Calculated properties

We ran r2SCAN+rVV10 on a single W adatom on one layer of pseudomorphic Pd on Cu(100) (remark: a lower site may have been missed; the adatom is metastable, as it's lower once it enters or rearranges the surface; the adatom is partly embedded, or the surface buckles under it; probably depends on the cell's size; the added element's arrangement is assumed) and found that its energy change on exchange with a surface atom is -1.756 eV.
When a lone W ad-atom on Ta(100) is calculated with r2SCAN+rVV10, the energy change on exchange with a surface atom is 0.516 eV.
We ran r2SCAN+rVV10 on a lone Os ad-atom on Rh(100) (remark: the program warned about an electronic state) and found that its energy change on exchange with a surface atom is -0.766 eV.
We ran r2SCAN+rVV10 on a lone Mn ad-atom on Au(111) and found that its energy change on exchange with a surface atom is -0.547 eV.
When a lone Al ad-atom on Ir(100) is calculated with r2SCAN+rVV10, the energy change on exchange with a surface atom is 0.974 eV.